First-principles data

With r²SCAN, we obtain for BaPa4O10 (I4/mmm) a magnetic moment per atom of 0.12 μ_B/atom.
With r²SCAN, we obtain for Lu2CoGa8 (P4/mmm) a shear modulus of 54.9 GPa, an elastic modulus of 137 GPa, a negative ratio of transverse to axial strain of 0.25, a theoretical density of 8.61 g/cm³, a bulk modulus −V(∂P/∂V) of 90.2 GPa and a universal elastic anisotropy index of 0.08.
With r2SCAN shifted to the HSE06 gap, we obtain for Li2BeSiSe4 (I-4) a refractive index perpendicular to the c axis at 589 nm of 2.36 and a refractive index along the c axis at 589 nm of 2.38.
Calculations on Nb6MoCr (I4/mmm) with r²SCAN yield an average Nb Bader charge of 0.16 e, an average Mo Bader charge of -0.75 e and an average Cr Bader charge of -0.19 e.